Simulation summary

Calculations on the (11-1) face of In1 Ir1 [C2/m, No. 12] with r2SCAN meta-GGA yield a surface energy per unit area of 1.4 J/m². With r2SCAN meta-GGA, we obtain for the (111) surface of Ag3AuCd [Cm] a surface energy per unit area of 0.9 J/m². Calculations on the (110) face of Au1 Ba1 O2 [C2/m, No. 12] with r2SCAN meta-GGA (remark: may be polar) yield a surface energy per unit area of 1.0 J/m². With r²SCAN+rVV10, we obtain for the (111) surface of Ag [Fm-3m] a surface energy per unit area of 1.2 J/m². Experimentally, Ag (Fm-3m) has a mean surface energy of 1.14 J/m² (crystal-vapour). With r²SCAN+rVV10, we obtain for the (101) face of Ag1 Cu2 P1 Se4 [I-42m, No. 121] a surface energy per unit area of 0.5 J/m². Calculations on the (10-11) face of Al1 C1 Hf1 Ta1 [P6<sub>3</sub>mc, No. 186] with r2SCAN meta-GGA yield a surface energy per unit area of 2.3 J/m². Calculations on the (100) face of Cd1 S1 Te4 Zn4 [Imm2, No. 44] with r²SCAN+rVV10 yield a surface energy per unit area of 0.5 J/m². Calculations on the (100) surface of Ta4NiAl [P4/mcc] (no spin) with r2SCAN meta-GGA yield a surface energy per unit area of 2.9 J/m². With r2SCAN meta-GGA, we obtain for the (110) face of Ca2 Ga1 Pt2 [C2/c, No. 15] a surface energy per unit area of 1.1 J/m². Calculations on the (201) face of Sc3 Se1 [Pnma, No. 62] with r2SCAN meta-GGA yield a surface energy per unit area of 1.2 J/m². Calculations on the (10-11) face of hafnium indium carbide MAX phase with GGA-PBEsol yield a surface energy per unit area of 2.2 J/m². Calculations on the (100) face of Ge1 Hg1 Te1 [Pnma, No. 62] with r²SCAN+rVV10 yield a surface energy per unit area of 0.3 J/m². With r2SCAN meta-GGA, we obtain for the (112) surface of Hf2CoCuSn2 [I-42d] (no spin) a surface energy per unit area of 1.8 J/m². Calculations on the (11-2) face of Ag1 B8 P8 Si15 [C2, No. 5] with r2SCAN meta-GGA yield a surface energy per unit area of 1.5 J/m². With r2SCAN meta-GGA, we obtain for the (211) surface of CuAl2-type Ta2Ni [I4/mcm] (no spin) a surface energy per unit area of 2.8 J/m². With r²SCAN+rVV10, we obtain for the (10-1) face of Cu1 Pb15 S48 [Cm, No. 8] a surface energy per unit area of 0.2 J/m². Calculations on the (140) face of perovskite praseodymium scandate with r2SCAN meta-GGA yield a surface energy per unit area of 1.5 J/m². Calculations on the (10-1) face of Cu2 Hg1 S1 Sn1 Te3 [Cm, No. 8] with r²SCAN+rVV10 yield a surface energy per unit area of 0.5 J/m². Calculations on the (320) surface of Ga2SiSe [Pna21] with r2SCAN meta-GGA (remark: may be polar) yield a surface energy per unit area of 0.7 J/m². Calculations on the (01-12) face of Ba5 O14 V5 [P-3m1, No. 164] with r2SCAN meta-GGA (remark: may be polar) yield a surface energy per unit area of 0.9 J/m². With r2SCAN meta-GGA, we obtain for the (102) surface of MoNiB2 [Pnma] (no spin) a surface energy per unit area of 3.0 J/m². With r²SCAN+rVV10, we obtain for the (0001) face of P2 Se6 Ti1 [R3, No. 146] a surface energy per unit area of 0.1 J/m². With r2SCAN meta-GGA, we obtain for the (112) face of Cs1 O6 Ta1 W1 [Imma, No. 74] (remark: perhaps lowered by a distortion) a surface energy per unit area of 1.1 J/m². Calculations on the (110) surface of YMnAl [Imma] with r2SCAN meta-GGA yield a surface energy per unit area of 1.4 J/m².